gaseous MoO2(NH2)(iPr-amd), name: amido(N,N'-diisopropylacetamidinato)dioxomolybdenum | G0W0@ωB97X-D3(BJ)//ωB97X-D3(BJ) (remark: not checked against measurements) | binding energy of occupied level 25 (counted from the highest, with levels of like energy grouped): 17.8 eV | binding energy of occupied level 26 (counted from the highest, with levels of like energy grouped): 19.0 eV | binding energy of occupied level 27 (counted from the highest, with levels of like energy grouped): 20.4 eV | binding energy of occupied level 28 (counted from the highest, with levels of like energy grouped): 22.4 eV | binding energy of occupied level 29 (counted from the highest, with levels of like energy grouped): 23.8 eV | binding energy of occupied level 30 (counted from the highest, with levels of like energy grouped): 23.9 eV